Computed values

| Compound | Theory | Remark | Distance to the nearest Ru atom (at the easiest hop's saddle) [Å] | Height above the clean surface's outermost atom (at the easiest hop's saddle) [Å] | Bader charge (at the easiest hop's saddle) [e] | Magnitude of its Hirshfeld spin moment (at the easiest hop's saddle) [μB] |
|---|---|---|---|---|---|---|
| single ruthenium adatom on ruthenium (0001) with iridium on a quarter of the top-layer lattice sites | r2SCAN+rVV10 | functionals disagree on its spin; the added element's arrangement is assumed | 2.38 | 1.94 | 0.16 | 2.28 |